Computed values

compound  symmetry  functional  result
intermetallic CoCuAl5  Cm  GGA-PBEsol  density of states within about 0.2 eV of the Fermi level 0.446 states/eV per atom; shear modulus (Hill average) 39.93 GPa; Young's modulus (Hill average) 106.3 GPa; Poisson's ratio (Hill average) 0.331; longitudinal speed of sound in a polycrystal 6.022 km/s; transverse speed of sound in a polycrystal 3.025 km/s
HfNb2C  Cmmm  HSE06 hybrid DFT  density of states within about 0.2 eV of the Fermi level 0.397 states/eV per atom; mean Fermi velocity 4.719 10⁵ m/s